trifluoroacetylacetone (enol) adsorbed on α-cristobalite SiO2(101) with 2.4 OSiMe3 and 2.4 OH per nm², adsorbed without dissociation, 0.61/nm² by r2SCAN+rVV10 (remark: distant slab atoms move, so it may depend on the cell's size; one of several forms of this termination; at best metastable, as a reacted form is lower in r2SCAN+rVV10) -> net atoms-in-molecules (Bader) charge on the adsorbate 0.01 e, change in vacuum level on adsorption 0.10 eV
a-InGaZnO4 (low density, 5.24 g/cc), Ga atom (bonded to 4 O; 3.72 Å from the defect) at an O vacancy (charge +2; the missing O was bonded to 2 In and 2 Zn; nearest metals In at 2.4 Å, Zn at 2.4 Å, Zn at 2.5 Å, In at 2.7 Å and Ga at 3.4 Å) by LAK on r2SCAN geometries (remark: such values missed their lab check; a learned potential made the glass) -> ⁷¹Ga quadrupole coupling constant (C_Q) 22.6 MHz
thermal ALD of Ru on Ru(0001) from Ru(C2H5)Cp(CO)2, then O3, doses: 10 Pa for 2 s then 100 Pa for 10 s, with 5 s purges by a mean-field microkinetic model on RPBE//rev-vdW-DF2 (worse than guessing on published processes) (remark: this model missed its lab check; the model has no sink for the precursor's carbon, so any that stays limits growth; no sign that the precursor is stable; near this end, etching may be this functional's error) -> ALD window upper limit (scan range 50–400 °C) 350 °C
baddeleyite-type HfO2, Sn_Hf–H_i pair, charge +1, C1 symmetry, local vibrational mode: the highest of 2, mainly a stretch of O-H by r2SCAN meta-GGA (remark: the neighbours' giving way would lower it by roughly 1%) -> 1D anharmonic fundamental frequency along this mode 3330 1/cm, first-overtone band position including anharmonicity 6465 1/cm, anharmonic v = 0 → 1 transition wavenumber on deuteration (H → D) 2460 1/cm, ν(H)/ν(D) (anharmonic) 1.354, anharmonic frequency shift relative to the harmonic value -5.3 %
B-Ta2O5 (#15), Si_Ta by r2SCAN meta-GGA -> distance between Si and its nearest neighbor O in the +3 charge state 1.62 Å, distance of the Si atom from the lattice site, charge +3 1.62 Å
clean Si(100)-p(2×2) with buckled dimers, Si atom (bonded to 3 H and N) of intact adsorbed SiH3(NiPr2), coverage = 0.85/nm2 by HSE06 ΔSCF on r2SCAN+rVV10 geometries (remark: its lab check passed, but had no case like this; at best metastable, as a reacted form is lower) -> Si 2p3/2 BE (vs. E_vac of the adsorbate-free surface, one-point calibration to experiment) 106.51 eV, silicon 2p3/2 core-electron binding energy shift (ΔCEBE) from the same level in the substrate 2.22 eV
atomic F adsorbed on Mo(110) precovered with 11.6 C per nm², 1.12 nm² cell by r2SCAN+rVV10//rev-vdW-DF2 (remark: the same calculation in rev-vdW-DF2 missed its lab check on clean surfaces; the surface itself rearranges; the layer rearranges into a lower form than its reference; the search may have missed a lower arrangement of the layer; may include a further rebuilding of the surface) -> surface binding energy of the adsorbate, Eb (negative if bound) -5.50 eV, ΔE_ads relative to the clean surface (positive = weaker adsorption) -0.35 eV
reaction Rh(hfac)(CO)2* → Rh(CF3C(O)CC(CF3)O)(CO)2* + H* on Rh(211), hfac: hexafluoroacetylacetonate by optB88-vdW//rev-vdW-DF2 (remark: the same calculation in rev-vdW-DF2 missed its lab check) -> activation energy (Ea) relative to the adsorbed reactant state 1.36 eV, transition-state energy referenced to the vapor-phase reactant -2.56 eV